We ran rev-vdW-DF2 on N2H4 adsorbed on Mo(110) precovered with 7.1 CO per nm² (1.12 nm² cell) and found that its closest N(ads)–Mo(surf) contact is 2.27 Å, its nitrogen–hydrogen bond length in the adsorbate is 1.03 Å and its intramolecular N–N bond length of the adsorbed species is 1.47 Å.